DFT results

HSE06 predicts that CaEuB12O8N8 [C2] has a formation energy of -2.0 eV atom⁻¹. B3LYP gives LiAl(CN2)2 [I-42d] a volume of 13 Å^3/atom. Boltzmann equation in r2SCAN+rVV10 gives AgAuInGaTe4 [I-4] (temperature: 300) an average relative linewidth ⟨Γ/ω⟩ at room temperature from the r2SCAN phonon Boltzmann equation of 8.58 %. HSE06 predicts that chalcopyrite magnesium germanium arsenide has a calculated Eg^dir of 1.57 eV.